r²SCAN predicts that B substituting for Ge in GeO2 in Ima2 (1 in 12) has a net spin moment of the cell of 1 μB and a largest spin moment on one atom of 0.421 μB.
r²SCAN predicts that P substituting for O (site 3 of 3) in Ba4AgAuO6 in Cmcm (1 in 12) (remark: doubtful) has a net spin moment of the cell of 0.500 μB and a largest spin moment on one atom of 0.188 μB.
PBEsol+U predicts that a Zn-for-Nb substitution ($\mathrm{Zn_{Nb}}$) in fergusonite YNbO$_{4}$ (1 in every 4 substituted) has a net spin moment of the cell of 3 μB and a largest spin moment on one atom of 0.672 μB.
HLE16 predicts that Cl substituting for O (site 1 of 3) in V3O7 in Pmmn (1 in 28) has a net spin moment of the cell of 4.995 μB and a largest spin moment on one atom of 1.916 μB.
TM gives Cd substituting for Al (next to 1 Al and 3 Te) in GaAl2Te3 in C2/m (1 in 12) (remark: doubtful: the moment doesn't fit the electron count, so bands are partly filled on this k-mesh) a net spin moment of the cell of 0.750 μB and a largest spin moment on one atom of 0.066 μB.
r²SCAN gives a neutral Mn interstitial ($\mathrm{Mn_{i}}$) in ilmenite CoMnO$_{3}$ (supercell of 40 atoms) a net spin moment of the cell of 4.999 μB and a largest spin moment on one atom of 3.478 μB.
PBEsol+SOC gives a neutral H interstitial in AgCo2GaF8 in Cmmm (24-atom cell) (remark: not the ground state) a net spin moment of the cell of 10.99 μB, a largest spin moment on one atom of 2.507 μB and a largest orbital moment on one atom, in size of 0.241 μB.
HISS gives Mn substituting for Cu in CuO in P42/mmc (1 in 16) a net spin moment of the cell of 4 μB and a largest spin moment on one atom of 3.970 μB.
vdW-DF2 predicts that a Sb-for-Fe substitution ($\mathrm{Sb_{Fe}}$) (15-fold site) in Fe$_{5}$Si$_{3}$ in P6$_{3}$/mcm (1 in every 20 substituted) (remark: doubtful) has a net spin moment of the cell of 28.84 μB.
r2SCAN+D3(BJ)-ATM predicts that a neutral Zn-site vacancy ($\mathrm{V_{Zn}}$) in ordered Mg$_{0.75}$Zn$_{0.25}$O in C2/m (supercell of 32 atoms) has a net spin moment of the cell of 2 μB and a largest spin moment on one atom of 0.289 μB.
PBEsol+SOC predicts that a neutral Mn interstitial ($\mathrm{Mn_{i}}$) in CaMnF$_{6}$ in P312 (supercell of 24 atoms) has a net spin moment of the cell of 15.99 μB, a largest spin moment on one atom of 4.237 μB and a largest orbital moment on one atom, in size of 0.020 μB.
r²SCAN gives a P-for-O substitution ($\mathrm{P_{O}}$) (site 3 of 7) in Al$_{2}$Ti$_{2}$GeO$_{9}$ in C2/m (1 in every 18 substituted) (remark: doubtful) a net spin moment of the cell of 0.500 μB and a largest spin moment on one atom of 0.245 μB.
DFT-LDA predicts that a Co-for-Ta substitution ($\mathrm{Co_{Ta}}$) in TaTe$_{4}$ in Cccm (1 in every 8 substituted) has a net spin moment of the cell of 1.926 μB and a largest spin moment on one atom of 1.301 μB.
r²SCAN gives a neutral Ba-site vacancy ($\mathrm{V_{Ba}}$) (10-fold site) in Ba$_{2}$MnS$_{3}$ in Pnma (supercell of 48 atoms) (remark: not the ground state) a net spin moment of the cell of 38 μB and a largest spin moment on one atom of 4.277 μB.
r2SCAN+D3(BJ) gives a neutral Cd-site vacancy ($\mathrm{V_{Cd}}$) (site 1 of 2) in CdO in P6$_{3}$mc (supercell of 32 atoms) (remark: doubtful: the moment doesn't fit the electron count, so bands are partly filled on this k-mesh) a net spin moment of the cell of 1.749 μB and a largest spin moment on one atom of 0.467 μB.
rVV10 predicts that a neutral Sn vacancy (site 1 of 2) in Sn4PtS10 in P-3m1 (45-atom cell) (remark: doubtful) has a net spin moment of the cell of 0.100 μB and a largest spin moment on one atom of 0.029 μB.
HISS gives a neutral Rh-on-Mn antisite in a sheet of RhMn3Te8 (36-atom cell) a net spin moment of the cell of 22.42 μB and a largest spin moment on one atom of 3.868 μB.
PBEsol+D3(BJ) predicts that a Sb-for-Se substitution ($\mathrm{Sb_{Se}}$) in MgPb$_{2}$S$_{2}$Se in I4/mmm (1 in every 5 substituted) (remark: doubtful: the moment doesn't fit the electron count, so bands are partly filled on this k-mesh) has a net spin moment of the cell of 0.517 μB and a largest spin moment on one atom of 0.070 μB.
optB86b-vdW gives a neutral Hf-site vacancy ($\mathrm{v_{Hf}}$) in HfVCo$_{4}$ in F$\bar{4}$3m (supercell of 24 atoms) (remark: doubtful) a net spin moment of the cell of 0.044 μB.
GGA-PBEsol gives a Sn-for-Bi substitution ($\mathrm{Sn_{Bi}}$) (site 2 of 2) in SrBi$_{2}$ZrO$_{6}$ in R3 (1 in every 8 substituted) a net spin moment of the cell of 1 μB and a largest spin moment on one atom of 0.186 μB.
r2SCAN+D3(BJ)-ATM gives an Y-for-Ca substitution ($\mathrm{Y_{Ca}}$) in CaC$_{2}$N$_{2}$S$_{2}$ in C2/c (x_Y = 12.5%) a net spin moment of the cell of 1 μB and a largest spin moment on one atom of 0.174 μB.
PBEsol+D3(BJ) gives a neutral As-site vacancy ($\mathrm{V_{As}}$) (site 4 of 5) in ordered InP$_{0.375}$As$_{0.625}$ in P3m1 (supercell of 48 atoms) (remark: doubtful) a net spin moment of the cell of 0.334 μB and a largest spin moment on one atom of 0.033 μB.
r²SCAN gives a neutral As-site vacancy ($\mathrm{V_{As}}$) in CsRb$_{2}$Au$_{3}$As$_{2}$ in R$\bar{3}$m (supercell of 32 atoms) (remark: doubtful) a net spin moment of the cell of 0.250 μB and a largest spin moment on one atom of 0.014 μB.
rVV10 predicts that a neutral F interstitial in MgTe in R-3m (28-atom cell) (remark: doubtful: the moment doesn't fit the electron count, so bands are partly filled on this k-mesh) has a net spin moment of the cell of 0.740 μB and a largest spin moment on one atom of 0.062 μB.
r²SCAN gives a Si-for-Zn substitution ($\mathrm{Si_{Zn}}$) in ZnMoO$_{4}$ in P2/c (1 in every 4 substituted) (remark: doubtful) a net spin moment of the cell of 2 μB.
r2SCAN+rVV10 predicts that a neutral N interstitial ($\mathrm{N_{i}}$) in CrN$_{2}$ in P$\bar{6}$m2 (supercell of 36 atoms) has a net spin moment of the cell of 1 μB and a largest spin moment on one atom of 0.398 μB.
GGA-PBEsol gives the neutral H interstitial ($\mathrm{H_{i}}$) in Ba$_{3}$Se$_{2}$Po in P$\bar{3}$m1 (supercell of 24 atoms) (remark: doubtful: the moment doesn't fit the electron count, so bands are partly filled on this k-mesh) a net spin moment of the cell of 0.778 μB and a largest spin moment on one atom of 0.248 μB.
r²SCAN gives a Fe-for-Sn substitution ($\mathrm{Fe_{Sn}}$) in stannite-type Cu$_{2}$CdSnSe$_{4}$ (1 in every 4 substituted) a net spin moment of the cell of 4 μB and a largest spin moment on one atom of 3.589 μB.
GGA-PBEsol gives a Sb-for-Mg substitution ($\mathrm{Sb_{Mg}}$) in Rb$_{3}$MgH$_{5}$ in I4/mcm (1 in every 4 substituted) a net spin moment of the cell of 1 μB and a largest spin moment on one atom of 0.204 μB.
GGA-PBEsol predicts that an Au-for-Mg substitution ($\mathrm{Au_{Mg}}$) (site 2 of 3) in Mg$_{3}$HgZn$_{2}$S$_{6}$ in Cm (1 in every 9 substituted) has a net spin moment of the cell of 0.924 μB and a largest spin moment on one atom of 0.221 μB.
r²SCAN predicts that a Ge-for-Se substitution ($\mathrm{Ge_{Se}}$) in B1 MgSe (1 in every 27 substituted) has a net spin moment of the cell of 2 μB and a largest spin moment on one atom of 0.759 μB.
r²SCAN gives a Co-for-Cu substitution ($\mathrm{Co_{Cu}}$) (next to 10 Cu and 2 Ge) in Cu$_{8}$Ge in I4/mmm (1 in every 24 substituted) (remark: doubtful) a net spin moment of the cell of 1.853 μB and a largest spin moment on one atom of 1.825 μB.